r2SCAN meta-GGA run on La5Mg3 in Cmmm finished: Fermi-level DOS projected onto La 5d orbitals (per eV per La atom) = 1.53, Fermi-level DOS projected onto La 4f orbitals (per eV per La atom) = 0.14
r2SCAN meta-GGA run on La2MnGe3 in Pmm2 finished: Fermi-level DOS projected onto La 5d orbitals (per eV per La atom) = 0.64, Fermi-level DOS projected onto La 4f orbitals (per eV per La atom) = 0.089, Fermi-level DOS projected onto Mn 3d orbitals (per eV per Mn atom) = 0.44, Fermi-level DOS projected onto Ge 4s orbitals (per eV per Ge atom) = 0.042, Fermi-level DOS projected onto Ge 4p orbitals (per eV per Ge atom) = 0.20
r2SCAN+U run on Ac3Cu2RuO9 in C2/m finished: Fermi-level DOS projected onto Cu 3d orbitals (per eV per Cu atom) = 0.049, Fermi-level DOS projected onto Ac 6d orbitals (per eV per Ac atom) = 0.009, Fermi-level DOS projected onto Ac 5f orbitals (per eV per Ac atom) = 0.003, Fermi-level DOS projected onto Ru 4d orbitals (per eV per Ru atom) = 0.38, Fermi-level DOS projected onto O 2p orbitals (per eV per O atom) = 0.026
r2SCAN meta-GGA run on ErZnTl in P63/mmc finished: Fermi-level DOS projected onto Er 5d orbitals (per eV per Er atom) = 1.01, Fermi-level DOS projected onto Zn 3d orbitals (per eV per Zn atom) = 0.015, Fermi-level DOS projected onto Tl 6s orbitals (per eV per Tl atom) = 0.008, Fermi-level DOS projected onto Tl 6p orbitals (per eV per Tl atom) = 0.28
r2SCAN+rVV10 run on Rb8At3Br4 in C2/m finished: Fermi-level DOS projected onto At 6p orbitals (per eV per At atom) = 0.018, Fermi-level DOS projected onto Br 4p orbitals (per eV per Br atom) = 0.009
r2SCAN meta-GGA run on BaScPd2Ga2 in P-3m1 finished: Fermi-level DOS projected onto Ba 5d orbitals (per eV per Ba atom) = 0.50, Fermi-level DOS projected onto Sc 3d orbitals (per eV per Sc atom) = 0.94, Fermi-level DOS projected onto Pd 4d orbitals (per eV per Pd atom) = 0.23, Fermi-level DOS projected onto Ga 4s orbitals (per eV per Ga atom) = 0.031, Fermi-level DOS projected onto Ga 4p orbitals (per eV per Ga atom) = 0.97
r2SCAN+rVV10 run on ScSe5 in Cmcm finished: Fermi-level DOS projected onto Sc 3d orbitals (per eV per Sc atom) = 0.13, Fermi-level DOS projected onto Se 4p orbitals (per eV per Se atom) = 0.23
r2SCAN meta-GGA run on zinc silicon diarsenide in R3m finished: Fermi-level DOS projected onto Zn 3d orbitals (per eV per Zn atom) = 0.009, Fermi-level DOS projected onto Si 3p orbitals (per eV per Si atom) = 0.061, Fermi-level DOS projected onto As 4s orbitals (per eV per As atom) = 0.014, Fermi-level DOS projected onto As 4p orbitals (per eV per As atom) = 0.11
r2SCAN meta-GGA run on Mg5RhPd6 in Immm finished: Fermi-level DOS projected onto Rh 4d orbitals (per eV per Rh atom) = 1.44, Fermi-level DOS projected onto Pd 4d orbitals (per eV per Pd atom) = 0.19
r2SCAN meta-GGA run on HfTaGe in Pnma finished: Fermi-level DOS projected onto Hf 5d orbitals (per eV per Hf atom) = 0.50, Fermi-level DOS projected onto Ta 5d orbitals (per eV per Ta atom) = 0.61, Fermi-level DOS projected onto Ge 4s orbitals (per eV per Ge atom) = 0.008, Fermi-level DOS projected onto Ge 4p orbitals (per eV per Ge atom) = 0.11
r2SCAN meta-GGA run on ZrRhPtIn in F-43m finished: Fermi-level DOS projected onto Zr 4d orbitals (per eV per Zr atom) = 0.55, Fermi-level DOS projected onto Rh 4d orbitals (per eV per Rh atom) = 0.73, Fermi-level DOS projected onto Pt 5d orbitals (per eV per Pt atom) = 0.37, Fermi-level DOS projected onto In 5s orbitals (per eV per In atom) = 0.057, Fermi-level DOS projected onto In 5p orbitals (per eV per In atom) = 0.33
r2SCAN meta-GGA run on Ca3Pd7Bi4 in C2/m finished: Fermi-level DOS projected onto Ca 3d orbitals (per eV per Ca atom) = 0.20, Fermi-level DOS projected onto Pd 4d orbitals (per eV per Pd atom) = 0.27, Fermi-level DOS projected onto Bi 6s orbitals (per eV per Bi atom) = 0.048, Fermi-level DOS projected onto Bi 6p orbitals (per eV per Bi atom) = 0.56
r2SCAN meta-GGA run on Zr4PdAg in P4/mmm finished: Fermi-level DOS projected onto Zr 4d orbitals (per eV per Zr atom) = 0.47, Fermi-level DOS projected onto Pd 4d orbitals (per eV per Pd atom) = 0.24, Fermi-level DOS projected onto Ag 4d orbitals (per eV per Ag atom) = 0.030
r2SCAN meta-GGA run on AgInSn3 in C2/m finished: Fermi-level DOS projected onto Ag 4d orbitals (per eV per Ag atom) = 0.055, Fermi-level DOS projected onto In 5s orbitals (per eV per In atom) = 0.13, Fermi-level DOS projected onto In 5p orbitals (per eV per In atom) = 0.34, Fermi-level DOS projected onto Sn 5s orbitals (per eV per Sn atom) = 0.089, Fermi-level DOS projected onto Sn 5p orbitals (per eV per Sn atom) = 0.39
r2SCAN meta-GGA run on VMn2As in Fm-3m finished: Fermi-level DOS projected onto V 3d orbitals (per eV per V atom) = 1.05, Fermi-level DOS projected onto Mn 3d orbitals (per eV per Mn atom) = 0.84, Fermi-level DOS projected onto As 4s orbitals (per eV per As atom) = 0.12, Fermi-level DOS projected onto As 4p orbitals (per eV per As atom) = 0.11
r2SCAN meta-GGA run on Ti2NbNi in P4/mmm finished: Fermi-level DOS projected onto Ti 3d orbitals (per eV per Ti atom) = 1.17, Fermi-level DOS projected onto Nb 4d orbitals (per eV per Nb atom) = 0.98, Fermi-level DOS projected onto Ni 3d orbitals (per eV per Ni atom) = 0.47
r2SCAN meta-GGA run on Pd6GaTe in P4/mmm finished: Fermi-level DOS projected onto Pd 4d orbitals (per eV per Pd atom) = 0.41, Fermi-level DOS projected onto Ga 4s orbitals (per eV per Ga atom) = 0.11, Fermi-level DOS projected onto Ga 4p orbitals (per eV per Ga atom) = 0.099, Fermi-level DOS projected onto Te 5s orbitals (per eV per Te atom) = 0.065, Fermi-level DOS projected onto Te 5p orbitals (per eV per Te atom) = 0.83
r2SCAN meta-GGA run on PdPtAuIn in Pmmm finished: Fermi-level DOS projected onto Pd 4d orbitals (per eV per Pd atom) = 0.093, Fermi-level DOS projected onto Pt 5d orbitals (per eV per Pt atom) = 0.11, Fermi-level DOS projected onto Au 5d orbitals (per eV per Au atom) = 0.036, Fermi-level DOS projected onto In 5s orbitals (per eV per In atom) = 0.097, Fermi-level DOS projected onto In 5p orbitals (per eV per In atom) = 0.16
r2SCAN meta-GGA run on Ba2Si in P-62m finished: Fermi-level DOS projected onto Ba 5d orbitals (per eV per Ba atom) = 0.013, Fermi-level DOS projected onto Si 3p orbitals (per eV per Si atom) = 0.025
r2SCAN meta-GGA run on NiCuSi in P21/m finished: Fermi-level DOS projected onto Ni 3d orbitals (per eV per Ni atom) = 0.42, Fermi-level DOS projected onto Cu 3d orbitals (per eV per Cu atom) = 0.12, Fermi-level DOS projected onto Si 3p orbitals (per eV per Si atom) = 0.37
r2SCAN meta-GGA run on FeNi2Al4 in R-3m finished: Fermi-level DOS projected onto Fe 3d orbitals (per eV per Fe atom) = 0.63, Fermi-level DOS projected onto Ni 3d orbitals (per eV per Ni atom) = 0.21, Fermi-level DOS projected onto Al 3p orbitals (per eV per Al atom) = 0.12
r2SCAN meta-GGA run on La2PdZn3Ga4 in P-4m2 finished: Fermi-level DOS projected onto La 5d orbitals (per eV per La atom) = 0.69, Fermi-level DOS projected onto La 4f orbitals (per eV per La atom) = 0.082, Fermi-level DOS projected onto Pd 4d orbitals (per eV per Pd atom) = 0.27, Fermi-level DOS projected onto Zn 3d orbitals (per eV per Zn atom) = 0.015, Fermi-level DOS projected onto Ga 4s orbitals (per eV per Ga atom) = 0.045, Fermi-level DOS projected onto Ga 4p orbitals (per eV per Ga atom) = 0.36
r2SCAN meta-GGA run on Fe5Co in P2/m finished: Fermi-level DOS projected onto Fe 3d orbitals (per eV per Fe atom) = 0.55, Fermi-level DOS projected onto Co 3d orbitals (per eV per Co atom) = 0.22
r2SCAN meta-GGA run on La5Ir2AgIn2 in P4/mbm finished: Fermi-level DOS projected onto La 5d orbitals (per eV per La atom) = 0.63, Fermi-level DOS projected onto La 4f orbitals (per eV per La atom) = 0.077, Fermi-level DOS projected onto Ir 5d orbitals (per eV per Ir atom) = 0.17, Fermi-level DOS projected onto Ag 4d orbitals (per eV per Ag atom) = 0.032, Fermi-level DOS projected onto In 5s orbitals (per eV per In atom) = 0.040, Fermi-level DOS projected onto In 5p orbitals (per eV per In atom) = 0.39
r2SCAN+U+rVV10 run on Rb4NaMn3Br12 in Im-3m finished: Fermi-level DOS projected onto Mn 3d orbitals (per eV per Mn atom) = 0.40, Fermi-level DOS projected onto Br 4p orbitals (per eV per Br atom) = 0.30
r2SCAN meta-GGA run on Ti2V2Al in C2/m finished: Fermi-level DOS projected onto Ti 3d orbitals (per eV per Ti atom) = 0.64, Fermi-level DOS projected onto V 3d orbitals (per eV per V atom) = 0.53, Fermi-level DOS projected onto Al 3p orbitals (per eV per Al atom) = 0.12
r2SCAN meta-GGA run on Zr3RhGa3Ge2 in P-62m finished: Fermi-level DOS projected onto Zr 4d orbitals (per eV per Zr atom) = 1.14, Fermi-level DOS projected onto Rh 4d orbitals (per eV per Rh atom) = 0.48, Fermi-level DOS projected onto Ga 4s orbitals (per eV per Ga atom) = 0.045, Fermi-level DOS projected onto Ga 4p orbitals (per eV per Ga atom) = 0.19, Fermi-level DOS projected onto Ge 4s orbitals (per eV per Ge atom) = 0.020, Fermi-level DOS projected onto Ge 4p orbitals (per eV per Ge atom) = 0.16
r2SCAN+rVV10 run on Y8Ge3AsTe4 in R-3m finished: Fermi-level DOS projected onto Y 4d orbitals (per eV per Y atom) = 0.27, Fermi-level DOS projected onto Ge 4s orbitals (per eV per Ge atom) = 0.001, Fermi-level DOS projected onto Ge 4p orbitals (per eV per Ge atom) = 0.067, Fermi-level DOS projected onto As 4s orbitals (per eV per As atom) = 0.001, Fermi-level DOS projected onto As 4p orbitals (per eV per As atom) = 0.034, Fermi-level DOS projected onto Te 5s orbitals (per eV per Te atom) = 0.001
r2SCAN meta-GGA run on Mg2GaSn in P4/mmm finished: Fermi-level DOS projected onto Ga 4s orbitals (per eV per Ga atom) = 0.13, Fermi-level DOS projected onto Ga 4p orbitals (per eV per Ga atom) = 0.34, Fermi-level DOS projected onto Sn 5s orbitals (per eV per Sn atom) = 0.048, Fermi-level DOS projected onto Sn 5p orbitals (per eV per Sn atom) = 0.48
r2SCAN+rVV10 run on Y4CP in C2/c finished: Fermi-level DOS projected onto Y 4d orbitals (per eV per Y atom) = 0.71, Fermi-level DOS projected onto C 2p orbitals (per eV per C atom) = 0.073, Fermi-level DOS projected onto P 3p orbitals (per eV per P atom) = 0.044
r2SCAN meta-GGA run on Pt2AuSi4 in R-3m finished: Fermi-level DOS projected onto Pt 5d orbitals (per eV per Pt atom) = 0.13, Fermi-level DOS projected onto Au 5d orbitals (per eV per Au atom) = 0.11, Fermi-level DOS projected onto Si 3p orbitals (per eV per Si atom) = 0.22
r2SCAN meta-GGA run on Hf2Al3 in Fdd2 finished: Fermi-level DOS projected onto Hf 5d orbitals (per eV per Hf atom) = 0.82, Fermi-level DOS projected onto Al 3p orbitals (per eV per Al atom) = 0.15